Computed values

| Compound | Space group | Functional | Formation energy per atom [eV/atom] |
|---|---|---|---|
| Ba3Sn2O5(OH)4 | C2/m | r²SCAN+rVV10 | -2.12 |